Simulation summary

ZnSc3O (No. 221) by r2SCAN, harmonic => min ω_opt(Γ) (r2SCAN, < 0 if imaginary) 144 cm-1, highest Γ-point phonon frequency without LO-TO splitting (r2SCAN) 506 cm-1, lowest r2SCAN vibrational frequency among modes that double the unit cell (negative for an imaginary mode) 32 cm-1, wavenumber of the largest imaginary mode at the r²SCAN level (written as negative, 0 if absent) 0 cm-1, max. phonon freq. (r2SCAN) 506 cm-1, first moment of the normalized r2SCAN phonon density of states 242 cm-1
Ge3As2P (C2/m) by r2SCAN+rVV10, harmonic => min ω_opt(Γ) (r2SCAN, < 0 if imaginary) 61 cm-1, highest Γ-point phonon frequency without LO-TO splitting (r2SCAN) 370 cm-1, lowest r2SCAN vibrational frequency among modes that double the unit cell (negative for an imaginary mode) 22 cm-1, wavenumber of the largest imaginary mode at the r²SCAN level (written as negative, 0 if absent) 0 cm-1, max. phonon freq. (r2SCAN) 374 cm-1, first moment of the normalized r2SCAN phonon density of states 199 cm-1
SiSe (Cmc21) by r2SCAN+D4, harmonic => min ω_opt(Γ) (r2SCAN, < 0 if imaginary) 58 cm-1, highest Γ-point phonon frequency without LO-TO splitting (r2SCAN) 525 cm-1, lowest r2SCAN vibrational frequency among modes that double the unit cell (negative for an imaginary mode) 15 cm-1, wavenumber of the largest imaginary mode at the r²SCAN level (written as negative, 0 if absent) 0 cm-1, max. phonon freq. (r2SCAN) 526 cm-1, first moment of the normalized r2SCAN phonon density of states 245 cm-1
W2CuAl5 (P-4m2), element: W by r2SCAN, harmonic => min ω_opt(Γ) (r2SCAN, < 0 if imaginary) 112 cm-1, highest Γ-point phonon frequency without LO-TO splitting (r2SCAN) 423 cm-1, lowest r2SCAN vibrational frequency among modes that double the unit cell (negative for an imaginary mode) 69 cm-1, wavenumber of the largest imaginary mode at the r²SCAN level (written as negative, 0 if absent) 0 cm-1, max. phonon freq. (r2SCAN) 463 cm-1, first moment of the normalized r2SCAN phonon density of states 252 cm-1
In4Pd2Sc (No. 123), element: Pd, at: M by r2SCAN, harmonic => min ω_opt(Γ) (r2SCAN, < 0 if imaginary) 60 cm-1, highest Γ-point phonon frequency without LO-TO splitting (r2SCAN) 234 cm-1, lowest r2SCAN vibrational frequency among modes that double the unit cell (negative for an imaginary mode) 20 cm-1, wavenumber of the largest imaginary mode at the r²SCAN level (written as negative, 0 if absent) 0 cm-1, max. phonon freq. (r2SCAN) 262 cm-1, first moment of the normalized r2SCAN phonon density of states 122 cm-1
Tb5Te4 (No. 87), element: Te by r2SCAN+rVV10, harmonic => min ω_opt(Γ) (r2SCAN, < 0 if imaginary) -15 cm-1, highest Γ-point phonon frequency without LO-TO splitting (r2SCAN) 168 cm-1, lowest r2SCAN vibrational frequency among modes that double the unit cell (negative for an imaginary mode) -47 cm-1, wavenumber of the largest imaginary mode at the r²SCAN level (written as negative, 0 if absent) -47 cm-1, max. phonon freq. (r2SCAN) 168 cm-1
LaTlTe4 (No. 125) by r2SCAN+rVV10, harmonic => min ω_opt(Γ) (r2SCAN, < 0 if imaginary) 9 cm-1, highest Γ-point phonon frequency without LO-TO splitting (r2SCAN) 182 cm-1, lowest r2SCAN vibrational frequency among modes that double the unit cell (negative for an imaginary mode) 24 cm-1, wavenumber of the largest imaginary mode at the r²SCAN level (written as negative, 0 if absent) 0 cm-1, max. phonon freq. (r2SCAN) 182 cm-1, first moment of the normalized r2SCAN phonon density of states 85 cm-1
CaLi2GeO4 (No. 121) by r2SCAN, harmonic => min ω_opt(Γ) (r2SCAN, < 0 if imaginary) 185 cm-1, highest Γ-point phonon frequency without LO-TO splitting (r2SCAN) 732 cm-1, lowest r2SCAN vibrational frequency among modes that double the unit cell (negative for an imaginary mode) 106 cm-1, wavenumber of the largest imaginary mode at the r²SCAN level (written as negative, 0 if absent) 0 cm-1, max. phonon freq. (r2SCAN) 819 cm-1, first moment of the normalized r2SCAN phonon density of states 394 cm-1